Simulation summary

tetragonal CsKPdH4 (cesium potassium palladium hydride) [I-4m2] / r²SCAN / hole effective mass in the ab plane 7.6 m_e / hole effective mass along [001] 35 m_e
monoclinic Na7Al2Sb5 (sodium aluminum antimonide) [P21/m] / r²SCAN+rVV10 / effective hole mass along a direction tilted 5° from the normal to the b–c plane 0.46 m_e / hole effective mass along b 0.77 m_e / effective mass of holes at 5° to the c-axis 4.4 m_e
monoclinic Y2ZnRhO6 (yttrium zinc rhodium oxide) [P21/c] / r²SCAN / hole effective mass along b 3.9 m_e / hole effective mass at 10 degrees from the crystallographic a direction 7.2 m_e / hole effective mass mh* at 10° from the (001) normal 18 m_e
tetragonal Li2MnSiS4 [I-4] / r²SCAN / hole effective mass in the ab plane 3.4 m_e / hole effective mass along [001] 5.4 m_e
tetragonal BaPtCl4 (barium platinum chloride) [I-4m2] / r²SCAN+rVV10 / hole effective mass in the ab plane 14 m_e / hole effective mass along [001] 4.3 m_e
triclinic CuMn2V3(PO4)6 [P1] / r²SCAN+U / effective hole mass mh along the reciprocal axis a* 13 m_e
monoclinic C2H8Co2O8P2 [P21/c] / r²SCAN+rVV10 / effective hole mass parallel to a 4.0 m_e / hole effective mass along b 4.9 m_e
rhombohedral KBiPo2 [R-3m] / r²SCAN+rVV10 / hole effective mass in the ab plane 0.90 m_e / hole effective mass along [001] 8.8 m_e
triclinic K2GeSe2S [P-1] / r²SCAN+rVV10 / hole effective mass at 8 degrees from the crystallographic a direction 2.5 m_e / hole effective mass mh* at 7° from the (001) normal 5.1 m_e / effective mass of holes at 8° to the ac-plane normal 8.5 m_e
monoclinic Tl2PaBr4Cl2 [C2/m] / r²SCAN+rVV10 / hole effective mass mh* at 3° from the (001) normal 47 m_e / hole effective mass along b 50 m_e
C3H4BrN3O3Pb [Pna21] / r²SCAN+rVV10 / hole effective mass along [001] 0.90 m_e / effective hole mass parallel to a 5.5 m_e / hole effective mass along b 26 m_e
trigonal Mg2SCl2 [P-3m1] / r²SCAN+rVV10 / hole effective mass in the ab plane 0.93 m_e
rhombohedral Rb2Cd(SeO3)2 [R-3m] / r²SCAN / hole effective mass in the ab plane 8.4 m_e
K2ZnPH [P21/m] / r²SCAN / hole effective mass along b 0.69 m_e / hole effective mass along [001] 3.6 m_e / effective hole mass mh along the reciprocal axis a* 42 m_e
InTaO3 [C2/m] / r²SCAN / hole effective mass along b 1.2 m_e / effective hole mass along a direction tilted 2° from the normal to the b–c plane 2.7 m_e / effective mass of holes at 2° to the c-axis 7.6 m_e
FrNaAg2Po2 [P-3m1] / r²SCAN+rVV10 / hole effective mass in the ab plane 0.32 m_e / hole effective mass along [001] 2.0 m_e
tetragonal Li2PbTa2O7 (lithium lead tantalum oxide) [I4/mmm] / r²SCAN / hole effective mass in the ab plane 0.74 m_e
triclinic C10H14Cl2MnN2O2 [P-1] / r²SCAN+rVV10 / hole effective mass mh* at 18° from the (001) normal 42 m_e
monoclinic KBiMgS3 (potassium bismuth magnesium sulfide) [P21/m] / r²SCAN+rVV10 / hole effective mass along b 0.83 m_e / hole effective mass along a direction 2° from [101] 3.4 m_e / effective mass of holes in the [10−1] direction 16 m_e
trigonal Mn2SnCl6 (manganese tin chloride) [P-31m] / r²SCAN+U+rVV10 / hole effective mass in the ab plane 1.8 m_e / hole effective mass along [001] 1.0 m_e
rhombohedral Na4DySc3Te8 (sodium dysprosium scandium telluride) [R-3m] / r²SCAN+rVV10 / hole effective mass in the ab plane 0.31 m_e / hole effective mass along [001] 2.9 m_e
monoclinic ErCu(TeO3)2Br [P21/c] / r²SCAN / effective hole mass mh along the reciprocal axis a* 3.3 m_e / hole effective mass along [001] 13 m_e / hole effective mass along b 22 m_e
monoclinic BaLaCl5 (barium lanthanum chloride) [C2/c] / r²SCAN+rVV10 / hole effective mass at 7 degrees from the crystallographic a direction 0.99 m_e / hole effective mass mh* at 7° from the (001) normal 1.9 m_e / hole effective mass along b 5.0 m_e
triclinic silver(II) disulfate [P-1] / r²SCAN / hole effective mass along a direction 20° from [10−1] 1.2 m_e / hole effective mass along a direction 15° from [1−11] 2.4 m_e